DFT results

HSE06 run on an O vacancy with added S near the interface of amorphous HfO2 on amorphous In2O3, 2.0 Å into the amorphous HfO2 from interface 1 (remark: one site in one model; shallow levels aren't counted; includes a wider rearrangement of the stack; a more oxidized form may be more stable) finished: preferred charge state for a Fermi level at the valence band top of amorphous In₂O₃ = 6 e